formula & space group & functional & result \\
\hline
ScTi4AlN2 & P-6m2, #187 & MACE-MPA-0 (machine-learned potential) & G_VRH 61.11 GPa; VRH-averaged elastic modulus E 158.8 GPa; C11 266.6 GPa; C12 73.46 GPa; C13 65.26 GPa; C33 245.1 GPa \\
B2 CoFe & - & EAM (force field) & G_VRH 68.37 GPa; VRH-averaged elastic modulus E 182.9 GPa; C11 221.8 GPa; C12 170.8 GPa; C44 129.0 GPa; Hill-averaged Poisson ratio 0.338 \\
K2FCl & P4/mmm, #123 & PET-MAD-S 1.6 (machine-learned potential) & G_VRH 13.60 GPa; VRH-averaged elastic modulus E 34.25 GPa; C11 41.19 GPa; C12 21.93 GPa; C13 7.98 GPa; C33 55.27 GPa \\
W3Mo3B2P2 & Amm2, #38 & PET-MAD-S 1.6 (machine-learned potential) & G_VRH 87.24 GPa; VRH-averaged elastic modulus E 236.6 GPa \\